formula, case, method, internuclear distance of the tungsten-hydrogen bond [angstrom], W-W bond length (min) [angstrom], upper end of the W–W bond-length range [angstrom], W–C(ads) bond length [angstrom]
bare W(110) slab, "surface W atom (bonded to H and 10 W, and to C of the adsorbate; level with the adsorbate-free surface's top heavy atom) beside intact adsorbed benzotriazole, surface coverage 0.88 nm⁻²", r2SCAN+rVV10, 2.22, 2.66, 3.17, 2.37